First-principles data

Task: estimate the DFT-r2SCAN result for monoclinic HgTi2IBr3 in Cm, #8.
Answer: mean distance from Br to its 3 nearest neighbours 2.685 Å and mean distance from I to its 3 nearest neighbours 2.772 Å